Computed values

Task: estimate the PET-MAD-S 1.6+D3(BJ) (machine-learned potential) result for magnesium selenide (R3m, rhombohedral) (uniaxial strain ∥ [1-100]: -0.8%).
Answer: V/N 25.9 A^3/atom

Task: estimate the rMGGAC result for Zn3CdMgTe5 (R3m, rhombohedral).
Answer: theoretical band gap 2.38 eV

Q: What does DFT (r2SCAN) give for Sn4Au3CuSb4 (P-43m, cubic)?
A: The V/N is 25.4 A^3/atom.

Q: What does MACE-MPA-0 (machine-learned potential) give for MoTiGe2Si2 (C2, monoclinic)?
A: The heat of formation is -0.36 eV/atom.